First-principles data

PH3 adsorbed on H-terminated 4H-SiC(000-1), with one H on each top C atom, 1.02 intact molecules per nm²; ωB97M-V//r2SCAN+rVV10 (remark: not checked against measurements); electronic adsorption energy ΔE_ads, exothermic negative: -0.19 eV
SiCl4 adsorbed on Si-terminated PtSi(011) (axes b < a < c) precovered with 5.1 Cl per nm², slab cell with a surface area of 1.58 nm²; rev-vdW-DF2 (remark: this method missed its lab check on clean surfaces); adsorbate binding energy (negative = attractive): -0.27 eV; shift in adsorption energy vs. the clean surface (positive if weaker): 0.12 eV
H2 on Rh(111) with 2.5 preadsorbed MeCp ligands per nm², slab cell with a surface area of 1.57 nm²; optB88-vdW//rev-vdW-DF2 (remark: the same calculation in rev-vdW-DF2 missed its lab check on clean surfaces; an adsorbed state may be short-lived; only a state on top of the layer, and a chemisorbed one may have been missed; it may split as it lands); adsorbate binding energy (negative = attractive): -0.09 eV
Mo(PF3)6 adsorbed on Si-terminated tetragonal MoSi2(112) precovered with 2.4 H per nm², 1.65 nm² cell; r2SCAN+rVV10//rev-vdW-DF2 (remark: the same calculation in rev-vdW-DF2 missed its lab check on clean surfaces); adsorbate binding energy (negative = attractive): -0.68 eV; shift in adsorption energy vs. the clean surface (positive if weaker): -0.04 eV
Al(CH3)2Cl on CO-covered, Al-terminated RuAl(100) (CO coverage 11.2 nm⁻²), slab cell with a surface area of 1.07 nm²; rev-vdW-DF2 (remark: this method missed its lab check on clean surfaces); adsorbate binding energy (negative = attractive): -0.31 eV
MoO2I2 on CO/Mo(321) at a precoverage of 7.2 CO/nm², slab cell with a surface area of 1.11 nm²; rev-vdW-DF2 (remark: this method missed its lab check on clean surfaces; the layer rearranges into a higher form than its reference, and a lower one may exist; it may split as it lands); adsorbate binding energy (negative = attractive): -4.69 eV; shift in adsorption energy vs. the clean surface (positive if weaker): 2.38 eV
H2O on CH2CHCH2/Ru(0001) at a precoverage of 2.9 CH2CHCH2/nm², slab cell with a surface area of 1.02 nm²; r2SCAN+rVV10//rev-vdW-DF2 (remark: the same calculation in rev-vdW-DF2 missed its lab check on clean surfaces); adsorbate binding energy (negative = attractive): -0.57 eV
Al(N(CH3)2)3 adsorbed on Al-terminated θ-CuAl2(001) precovered with 8.2 Cl per nm², slab cell with a surface area of 1.83 nm²; RPBE//rev-vdW-DF2 (remark: the same calculation in rev-vdW-DF2 missed its lab check on clean surfaces; the surface itself rearranges); adsorbate binding energy (negative = attractive): 0.35 eV
N2O/GaN(0001) with OH and H2O on the top-layer Ga atoms in a 3:1 ratio, 0.95 intact molecules per nm²; rev-vdW-DF2//r2SCAN+rVV10 (remark: not checked against measurements; the slab has an unscreened polarization field; the surface is metastable, as it has a lower form); electronic adsorption energy ΔE_ads, exothermic negative: -0.22 eV
IrF6 adsorbed on Ir(111) already carrying 7.8 O adatoms per square nanometre, slab cell with a surface area of 1.03 nm²; RPBE//rev-vdW-DF2 (remark: the same calculation in rev-vdW-DF2 missed its lab check on clean surfaces); adsorbate binding energy (negative = attractive): -0.27 eV; shift in adsorption energy vs. the clean surface (positive if weaker): 0.94 eV
CF4 at the mono-Cl-terminated Si(111) surface, one Cl per topmost Si, 0.87 intact molecules per nm²; ωB97M-V//r2SCAN+rVV10 (remark: not checked against measurements); electronic adsorption energy ΔE_ads, exothermic negative: -0.15 eV
MgCp2 adsorbed on α-cristobalite SiO2(101) with 4.9 F per nm², 0.61 intact molecules per nm²; HSE06-D3//r2SCAN+rVV10 (remark: not checked against measurements); electronic adsorption energy ΔE_ads, exothermic negative: -0.47 eV
SiCl3F adsorbed on Ni/Si-terminated NiSi(010) (axes b < a < c); optB88-vdW//rev-vdW-DF2 (remark: the same calculation in rev-vdW-DF2 missed its lab check); adsorbate binding energy (negative = attractive): -0.48 eV; E_form using HF, SiH4, HCl and H2 gases as references: -4.25 eV
TiCl4 adsorbed on Al-terminated Al3Ti(110) precovered with 10.0 Cl per nm², slab cell with a surface area of 1.4 nm²; rev-vdW-DF2 (remark: this method missed its lab check on clean surfaces; the surface itself rearranges; an adsorbed state may be short-lived; the layer has a lower arrangement that the search missed; may include a further rebuilding of the surface); adsorbate binding energy (negative = attractive): -0.39 eV
SiH2I2 adsorbed on Si-terminated tetragonal WSi2(112) precovered with 12.9 O per nm², 1.24 nm² cell; rev-vdW-DF2 (remark: this method missed its lab check on clean surfaces; the surface itself rearranges; it may split as it lands; may include a further rebuilding of the surface); adsorbate binding energy (negative = attractive): -0.80 eV